monoclinic InBi₃SSeTe₄ (space group Cm, No. 8) was studied in OFR2 (remark: doubtful: it includes the strain energy of another functional's geometry), where its enthalpy of mixing ΔH$_{mix}$ from the Cm end members In$_{4}$SSeTe$_{4}$ and Bi$_{4}$SSeTe$_{4}$ equals 12.85 meV/atom.